1. cubic cesium hexafluorosilicate (Fm-3m, no. 225), Ga incorporated on the Si sublattice (GaSi), 1 of 4 replaced: GGA-PBEsol total magnetic moment per cell 0.999 Bohr magnetons, maximum local spin moment 0.091 Bohr magnetons
2. rhombohedral FeLa2LiO6 (R-3, no. 148), Ti incorporated on the La sublattice (TiLa), 1 of 8 replaced: r²SCAN (remark: not the ground state) total magnetic moment per cell 11 Bohr magnetons, maximum local spin moment 2.377 Bohr magnetons